Computed values

Calculations on C₁₄H₁₉NO₂ [P2₁, No. 4] with r2SCAN+rVV10 yield a mean Bader basin volume (C) of 8.1 Å³, a mean Bader basin volume (H) of 6.4 Å³, a mean Bader basin volume (O) of 17.8 Å³ and a mean Bader basin volume (N) of 10.4 Å³. Calculations on Zr₂Ni₂Bi [P4/mbm, No. 127] with DFT-r2SCAN yield a mean Bader basin volume (Zr) of 14.8 Å³, a mean Bader basin volume (Ni) of 16.8 Å³ and a mean Bader basin volume (Bi) of 26.2 Å³.